Relaxed structures from a DFT study of H2O adsorbed on Mo(321) precovered with 2.7 CH2CHCH2 per nm²

They can include metastable forms and reference structures, such as a clean host or a free molecule. Learned potentials proposed many of the starting structures, and made any amorphous part.

A slab (C9H17Mo66O), relaxed in rev-vdW-DF2 with the first 30 atoms held:
93
Lattice="9.9571 0 0 -1.9914 11.1768 0 0 0 25" pbc="T T F"
Mo 0 0 6
Mo 7.966 1.863 6
Mo 5.974 3.726 6
Mo 3.983 5.588 6
Mo 1.991 7.451 6
Mo 0 9.314 6
Mo 2.987 0.532 6.841
Mo 0.996 2.395 6.841
Mo 8.961 4.258 6.841
Mo 6.97 6.121 6.841
Mo 4.978 7.983 6.841
Mo 2.987 9.846 6.841
Mo 5.974 1.065 7.683
Mo 3.983 2.927 7.683
Mo 1.991 4.79 7.683
Mo 0 6.653 7.683
Mo 7.966 8.516 7.683
Mo 5.974 10.379 7.683
Mo 8.961 1.597 8.525
Mo 6.97 3.46 8.525
Mo 4.978 5.322 8.525
Mo 2.987 7.185 8.525
Mo 0.996 9.048 8.525
Mo -0.996 10.911 8.525
Mo 3.983 0.266 9.366
Mo 1.991 2.129 9.366
Mo 0 3.992 9.366
Mo 7.966 5.854 9.366
Mo 5.974 7.717 9.366
Mo 3.983 9.58 9.366
Mo 6.994 0.8 10.205
Mo 5 2.661 10.207
Mo 3.005 4.526 10.219
Mo 1.001 6.406 10.233
Mo -0.973 8.246 10.216
Mo 6.988 10.112 10.224
Mo 4.006 6.91 11.04
Mo 0.035 10.611 11.041
Mo 0.048 1.304 11.059
Mo 8.011 3.177 11.055
Mo 6.015 5.043 11.072
Mo 2.022 8.757 11.083
Mo 3.015 1.851 11.896
Mo 0.998 3.727 11.861
Mo -0.996 5.614 11.92
Mo 6.99 7.459 11.896
Mo 4.975 9.309 11.877
Mo 3.039 11.156 11.889
Mo 5.984 2.389 12.749
Mo 4.005 4.233 12.73
Mo 7.979 0.514 12.764
Mo 2.021 6.027 12.759
Mo 7.982 9.81 12.753
Mo 0.012 7.97 12.917
Mo 8.97 2.936 13.448
Mo 0.971 1.107 13.461
Mo 7.004 4.76 13.492
Mo 4.972 6.66 13.483
Mo 2.988 8.516 13.502
Mo 1.022 10.447 13.519
Mo 3.951 1.615 14.24
Mo 0.077 5.303 14.292
Mo 5.916 9.146 14.292
Mo 4.093 10.932 14.312
Mo 1.965 3.394 14.359
Mo 7.771 7.184 14.394
C 1.039 8.69 15.047
C 0.032 7.556 15.169
C 6.139 5.819 15.436
H 2.069 8.31 15.368
H 5.008 6.039 15.477
H 6.759 1.893 15.585
H 6.262 4.722 15.637
H 0.593 6.706 15.676
C 0.721 10.004 15.66
H -0.751 7.864 15.907
H -0.306 10.106 16.035
O 6.628 1.063 16.129
C 6.631 8.093 16.245
H 7.544 0.759 16.317
C 3.021 2.612 16.279
C 6.924 6.669 16.326
H 5.516 8.309 16.252
C 1.126 4.269 16.368
H 1.472 10.359 16.377
C 1.613 2.912 16.481
H 3.308 1.586 16.576
H 3.745 3.362 16.631
H 0.91 2.097 16.665
H 0.071 4.401 16.671
H 1.788 5.056 16.752
H 7.147 8.745 16.962
H 7.531 6.236 17.128

A slab (C9H17Mo66O), relaxed in rev-vdW-DF2 with the first 30 atoms held:
93
Lattice="9.9571 0 0 -1.9914 11.1768 0 0 0 25" pbc="T T F"
Mo 0 0 6
Mo 7.966 1.863 6
Mo 5.974 3.726 6
Mo 3.983 5.588 6
Mo 1.991 7.451 6
Mo 0 9.314 6
Mo 2.987 0.532 6.841
Mo 0.996 2.395 6.841
Mo 8.961 4.258 6.841
Mo 6.97 6.121 6.841
Mo 4.978 7.983 6.841
Mo 2.987 9.846 6.841
Mo 5.974 1.065 7.683
Mo 3.983 2.927 7.683
Mo 1.991 4.79 7.683
Mo 0 6.653 7.683
Mo 7.966 8.516 7.683
Mo 5.974 10.379 7.683
Mo 8.961 1.597 8.525
Mo 6.97 3.46 8.525
Mo 4.978 5.322 8.525
Mo 2.987 7.185 8.525
Mo 0.996 9.048 8.525
Mo -0.996 10.911 8.525
Mo 3.983 0.266 9.366
Mo 1.991 2.129 9.366
Mo 0 3.992 9.366
Mo 7.966 5.854 9.366
Mo 5.974 7.717 9.366
Mo 3.983 9.58 9.366
Mo 6.993 0.805 10.23
Mo 5.002 2.663 10.206
Mo 3.006 4.527 10.215
Mo 1.013 6.388 10.21
Mo -0.975 8.264 10.22
Mo 6.988 10.11 10.223
Mo 4.023 6.914 11.035
Mo 0.027 10.64 11.039
Mo 0.032 1.307 11.083
Mo 7.988 3.196 11.079
Mo 6.02 5.026 11.076
Mo 2.032 8.762 11.066
Mo 4.987 0.005 11.873
Mo 2.988 1.861 11.886
Mo 1.001 3.721 11.872
Mo -0.965 5.583 11.855
Mo 6.991 7.43 11.898
Mo 4.995 9.315 11.918
Mo 3.993 4.228 12.703
Mo 2.037 6.1 12.741
Mo 0.043 7.971 12.72
Mo 7.966 0.515 12.776
Mo 6.004 2.369 12.768
Mo 7.972 9.826 12.794
Mo 1.019 1.06 13.484
Mo 8.99 2.964 13.527
Mo 4.979 6.68 13.471
Mo 3.018 8.498 13.477
Mo 1.015 10.382 13.492
Mo 6.954 4.846 13.632
Mo 7.952 7.163 14.239
Mo 3.984 1.677 14.283
Mo 1.932 3.439 14.319
Mo 0.045 5.397 14.253
Mo 3.851 10.907 14.311
Mo 6.031 9.037 14.362
C 5.593 5.32 15.391
H 4.655 5.962 15.443
C 0.305 2.169 15.514
C 2.249 9.545 15.486
H 1.139 9.819 15.544
H 9.152 2.447 15.595
H 5.315 4.318 15.739
H 2.339 8.466 15.744
H 8.351 0.007 15.758
H 0.423 1.097 15.783
C 6.769 5.95 15.97
H 7.602 10.29 16.017
C 6.798 7.419 16.12
C 4.796 0.669 16.211
C 0.924 4.465 16.197
O 6.635 10.341 16.203
H 3.681 0.884 16.265
C 1.171 3.038 16.317
H -0.182 4.717 16.283
H 5.768 7.842 16.27
C 3.093 10.425 16.298
H 7.397 5.354 16.638
H 1.514 5.131 16.837
H 5.351 1.334 16.885
H 7.465 7.789 16.914
H 1.814 2.617 17.093
H 3.767 10.01 17.054

A slab (C9H17Mo66O), relaxed in rev-vdW-DF2 with the first 30 atoms held:
93
Lattice="9.9571 0 0 -1.9914 11.1768 0 0 0 25" pbc="T T F"
Mo 0 0 6
Mo 7.966 1.863 6
Mo 5.974 3.726 6
Mo 3.983 5.588 6
Mo 1.991 7.451 6
Mo 0 9.314 6
Mo 2.987 0.532 6.841
Mo 0.996 2.395 6.841
Mo 8.961 4.258 6.841
Mo 6.97 6.121 6.841
Mo 4.978 7.983 6.841
Mo 2.987 9.846 6.841
Mo 5.974 1.065 7.683
Mo 3.983 2.927 7.683
Mo 1.991 4.79 7.683
Mo 0 6.653 7.683
Mo 7.966 8.516 7.683
Mo 5.974 10.379 7.683
Mo 8.961 1.597 8.525
Mo 6.97 3.46 8.525
Mo 4.978 5.322 8.525
Mo 2.987 7.185 8.525
Mo 0.996 9.048 8.525
Mo -0.996 10.911 8.525
Mo 3.983 0.266 9.366
Mo 1.991 2.129 9.366
Mo 0 3.992 9.366
Mo 7.966 5.854 9.366
Mo 5.974 7.717 9.366
Mo 3.983 9.58 9.366
Mo 6.988 0.806 10.214
Mo 4.999 2.668 10.223
Mo 3.003 4.52 10.21
Mo 1.014 6.391 10.219
Mo -0.975 8.251 10.218
Mo 6.988 10.119 10.217
Mo 0.035 1.323 11.046
Mo 6.003 5.046 11.037
Mo 2.026 8.775 11.039
Mo 8.004 3.173 11.075
Mo 4.023 6.895 11.069
Mo 0.036 10.621 11.072
Mo 4.974 0.008 11.888
Mo 2.988 1.864 11.889
Mo 0.99 3.73 11.915
Mo -0.994 5.596 11.893
Mo 6.968 7.457 11.892
Mo 4.981 9.319 11.877
Mo 1.984 6.117 12.694
Mo 7.976 9.836 12.744
Mo 8.001 0.512 12.751
Mo 5.981 2.378 12.754
Mo 3.999 4.232 12.767
Mo 0.028 7.96 12.773
Mo 1.031 1.073 13.51
Mo 8.992 2.919 13.484
Mo 6.987 4.796 13.496
Mo 5.002 6.652 13.48
Mo 3.014 8.515 13.509
Mo 1.028 10.364 13.471
Mo 3.894 1.595 14.343
Mo 2.035 3.56 14.317
Mo 7.963 7.272 14.288
Mo 5.904 9.048 14.327
Mo 3.993 10.99 14.277
Mo -0.162 5.319 14.414
H 2.365 6.086 15.316
C 2.252 0.21 15.474
C 8.115 3.944 15.475
H 6.993 4.187 15.498
C 4.299 7.737 15.528
H 1.141 0.485 15.55
H 3.194 8.041 15.595
H 8.217 2.86 15.713
H 0.346 10.3 15.707
O 1.839 5.375 15.789
H 4.41 6.666 15.813
C 2.82 2.484 16.245
C 4.852 10.049 16.201
C 3.107 1.061 16.308
H 1.704 2.68 16.29
C 8.912 4.815 16.332
C 8.645 6.243 16.262
H 7.538 6.479 16.271
C 5.15 8.63 16.325
H 3.733 10.255 16.273
H 1.949 5.438 16.765
H 5.41 10.736 16.849
H 3.371 3.135 16.936
H -0.774 6.887 16.97
H 3.743 0.624 17.081
H -0.402 4.378 17.103
H 5.788 8.231 17.118

A slab (C9H17Mo66O), relaxed in rev-vdW-DF2 with the first 30 atoms held:
93
Lattice="9.9571 0 0 -1.9914 11.1768 0 0 0 25" pbc="T T F"
Mo 0 0 6
Mo 7.966 1.863 6
Mo 5.974 3.726 6
Mo 3.983 5.588 6
Mo 1.991 7.451 6
Mo 0 9.314 6
Mo 2.987 0.532 6.841
Mo 0.996 2.395 6.841
Mo 8.961 4.258 6.841
Mo 6.97 6.121 6.841
Mo 4.978 7.983 6.841
Mo 2.987 9.846 6.841
Mo 5.974 1.065 7.683
Mo 3.983 2.927 7.683
Mo 1.991 4.79 7.683
Mo 0 6.653 7.683
Mo 7.966 8.516 7.683
Mo 5.974 10.379 7.683
Mo 8.961 1.597 8.525
Mo 6.97 3.46 8.525
Mo 4.978 5.322 8.525
Mo 2.987 7.185 8.525
Mo 0.996 9.048 8.525
Mo -0.996 10.911 8.525
Mo 3.983 0.266 9.366
Mo 1.991 2.129 9.366
Mo 0 3.992 9.366
Mo 7.966 5.854 9.366
Mo 5.974 7.717 9.366
Mo 3.983 9.58 9.366
Mo 6.984 0.8 10.221
Mo 5.002 2.667 10.232
Mo 3.009 4.532 10.213
Mo 1.018 6.391 10.223
Mo -0.982 8.254 10.209
Mo 6.99 10.125 10.212
Mo 0.026 1.319 11.042
Mo 2.031 8.775 11.02
Mo 7.997 3.172 11.081
Mo 6 5.046 11.065
Mo 4.025 6.901 11.081
Mo 0.041 10.629 11.063
Mo 4.983 0.005 11.907
Mo 2.991 1.875 11.875
Mo 0.997 3.728 11.891
Mo -0.992 5.59 11.877
Mo 6.986 7.443 11.868
Mo 5 9.321 11.907
Mo 2.01 6.102 12.73
Mo 0.055 7.966 12.743
Mo 8.004 9.818 12.729
Mo 7.967 0.517 12.79
Mo 5.966 2.36 12.78
Mo 4.008 4.238 12.778
Mo 1.007 1.073 13.491
Mo 8.984 2.918 13.482
Mo 6.994 4.811 13.52
Mo 4.991 6.674 13.533
Mo 3.043 8.563 13.527
Mo 1.027 10.361 13.455
Mo 6.064 9.059 14.236
Mo 3.832 1.591 14.304
Mo 1.986 3.545 14.29
Mo -0.072 5.298 14.321
Mo 8 7.263 14.28
Mo 4.053 10.849 14.418
C 3.489 7.416 15.402
C 2.238 0.217 15.475
H 1.126 0.487 15.532
C 8.259 4.021 15.507
H 6.243 1.971 15.647
H 7.149 4.291 15.593
H 4.426 6.828 15.649
H 2.612 6.812 15.667
H 0.334 10.312 15.723
H 8.385 2.946 15.764
C 3.489 8.789 15.916
C 4.75 9.502 16.137
H 7.414 1.098 16.179
O 6.435 1.169 16.204
C 2.797 2.514 16.212
C -1.091 6.315 16.203
H 5.625 8.774 16.25
C 3.081 1.092 16.29
H 1.684 2.735 16.271
C -0.835 4.888 16.316
H 7.754 6.555 16.284
H 2.612 9.097 16.496
H 3.362 3.176 16.88
H -0.516 6.98 16.859
H 3.772 0.677 17.029
H 4.793 10.162 17.013
H -0.199 4.465 17.097

A slab (C9H17Mo66O), relaxed in rev-vdW-DF2 with the first 30 atoms held:
93
Lattice="9.9571 0 0 -1.9914 11.1768 0 0 0 25" pbc="T T F"
Mo 0 0 6
Mo 7.966 1.863 6
Mo 5.974 3.726 6
Mo 3.983 5.588 6
Mo 1.991 7.451 6
Mo 0 9.314 6
Mo 2.987 0.532 6.841
Mo 0.996 2.395 6.841
Mo 8.961 4.258 6.841
Mo 6.97 6.121 6.841
Mo 4.978 7.983 6.841
Mo 2.987 9.846 6.841
Mo 5.974 1.065 7.683
Mo 3.983 2.927 7.683
Mo 1.991 4.79 7.683
Mo 0 6.653 7.683
Mo 7.966 8.516 7.683
Mo 5.974 10.379 7.683
Mo 8.961 1.597 8.525
Mo 6.97 3.46 8.525
Mo 4.978 5.322 8.525
Mo 2.987 7.185 8.525
Mo 0.996 9.048 8.525
Mo -0.996 10.911 8.525
Mo 3.983 0.266 9.366
Mo 1.991 2.129 9.366
Mo 0 3.992 9.366
Mo 7.966 5.854 9.366
Mo 5.974 7.717 9.366
Mo 3.983 9.58 9.366
Mo 6.994 0.799 10.205
Mo 5 2.658 10.217
Mo 2.996 4.542 10.229
Mo 1.019 6.381 10.22
Mo -0.979 8.247 10.225
Mo 6.989 10.114 10.21
Mo 5.998 5.049 11.035
Mo 2.028 8.749 11.04
Mo 0.041 1.31 11.061
Mo 8.013 3.179 11.072
Mo 4.011 6.898 11.083
Mo 0.04 10.617 11.054
Mo 2.983 1.849 11.844
Mo 1.009 3.741 11.929
Mo -0.975 5.592 11.895
Mo 6.969 7.444 11.871
Mo 5.021 9.294 11.898
Mo 3.01 11.164 11.915
Mo 6.035 2.387 12.722
Mo 4.034 4.144 12.747
Mo 7.982 0.528 12.754
Mo 0.014 7.959 12.756
Mo 7.964 9.822 12.758
Mo 2.01 6.129 12.906
Mo 1.018 1.074 13.497
Mo 9.005 2.898 13.504
Mo 6.966 4.796 13.484
Mo 4.985 6.648 13.496
Mo 0.984 10.365 13.468
Mo 3.009 8.579 13.564
Mo 2.049 3.47 14.243
Mo 3.927 10.97 14.243
Mo 3.926 1.589 14.339
Mo 7.903 7.287 14.292
Mo 6.075 9.064 14.311
Mo -0.205 5.333 14.397
C 3.055 6.753 15.04
C 2.04 5.631 15.147
H 4.086 6.348 15.336
C 8.13 3.966 15.441
H 7 4.181 15.48
C 2.449 0.154 15.567
H 8.255 2.869 15.64
H 0.611 10.207 15.586
H 6.67 11.166 15.642
H 2.585 4.764 15.685
C 2.766 8.051 15.692
H 1.396 0.381 15.836
H 1.246 5.955 15.873
H 1.749 8.15 16.094
C 4.847 0.589 16.217
O 6.475 10.344 16.178
C 3.423 0.92 16.342
C 8.915 4.815 16.33
C 8.62 6.239 16.252
H 7.506 6.456 16.264
H 3.07 10.668 16.299
H 3.535 8.383 16.399
H 7.346 10.038 16.511
H 5.51 1.164 16.875
H -0.816 6.891 16.965
H 3.077 1.632 17.095
H -0.422 4.382 17.12

A slab (C9H15Mo66), relaxed in rev-vdW-DF2 with the first 30 atoms held:
90
Lattice="9.9571 0 0 -1.9914 11.1768 0 0 0 25" pbc="T T F"
Mo 0 0 6
Mo 7.966 1.863 6
Mo 5.974 3.726 6
Mo 3.983 5.588 6
Mo 1.991 7.451 6
Mo 0 9.314 6
Mo 2.987 0.532 6.841
Mo 0.996 2.395 6.841
Mo 8.961 4.258 6.841
Mo 6.97 6.121 6.841
Mo 4.978 7.983 6.841
Mo 2.987 9.846 6.841
Mo 5.974 1.065 7.683
Mo 3.983 2.927 7.683
Mo 1.991 4.79 7.683
Mo 0 6.653 7.683
Mo 7.966 8.516 7.683
Mo 5.974 10.379 7.683
Mo 8.961 1.597 8.525
Mo 6.97 3.46 8.525
Mo 4.978 5.322 8.525
Mo 2.987 7.185 8.525
Mo 0.996 9.048 8.525
Mo -0.996 10.911 8.525
Mo 3.983 0.266 9.366
Mo 1.991 2.129 9.366
Mo 0 3.992 9.366
Mo 7.966 5.854 9.366
Mo 5.974 7.717 9.366
Mo 3.983 9.58 9.366
Mo 6.997 0.804 10.208
Mo 5 2.664 10.21
Mo 3.005 4.524 10.22
Mo 1.001 6.404 10.232
Mo -0.974 8.246 10.216
Mo 6.988 10.114 10.224
Mo 4.004 6.908 11.041
Mo 0.032 10.61 11.04
Mo 0.047 1.306 11.061
Mo 8.012 3.181 11.054
Mo 6.014 5.042 11.07
Mo 2.019 8.754 11.081
Mo 3.019 1.848 11.9
Mo 0.998 3.727 11.861
Mo -0.992 5.614 11.919
Mo 6.989 7.462 11.896
Mo 4.98 9.31 11.877
Mo 3.034 11.161 11.892
Mo 4.009 4.226 12.736
Mo 7.976 9.815 12.75
Mo 7.985 0.525 12.763
Mo 5.996 2.389 12.761
Mo 2.023 6.027 12.762
Mo 0.006 7.969 12.919
Mo 8.973 2.941 13.449
Mo 0.98 1.115 13.465
Mo 7.007 4.773 13.48
Mo 4.97 6.667 13.48
Mo 2.977 8.505 13.498
Mo 0.999 10.447 13.52
Mo 4.012 10.93 14.24
Mo 3.992 1.591 14.269
Mo 0.082 5.3 14.29
Mo 5.905 9.162 14.288
Mo 1.978 3.386 14.357
Mo 7.762 7.192 14.392
C 1.017 8.692 15.049
C 0.02 7.55 15.165
C 6.134 5.814 15.436
H 2.051 8.327 15.37
H 5.004 6.032 15.469
H 6.26 4.72 15.644
H 0.586 6.703 15.674
C 0.679 10.003 15.657
H -0.768 7.85 15.902
H -0.351 10.094 16.024
C 6.61 8.096 16.236
H 5.493 8.305 16.231
C 3.035 2.624 16.277
C 6.911 6.675 16.324
C 1.133 4.265 16.362
H 1.422 10.37 16.375
C 1.626 2.911 16.481
H 3.338 1.601 16.577
H 3.753 3.383 16.62
H 0.925 2.094 16.668
H 0.079 4.395 16.668
H 1.794 5.056 16.74
H 7.115 8.758 16.951
H 7.523 6.251 17.126
